First-principles data

When Ga2Ge2O7 (space group Fd-3m) (on the lattice of In2Ge2O7) is calculated with DFT-PBE, the average nearest-neighbor distance is 1.989 Å and the ⟨d⟩ from the Ga site to its 2 NNs is 2.139 Å.
When Y3ScIn4Ga4N12 (space group P3m1) (on the lattice of Y3ScIn4Al4N12) is calculated with DFT-PBEsol, the average nearest-neighbor distance is 2.208 Å and the ⟨d⟩ from the Ga site to its 6 NNs is 2.181 Å.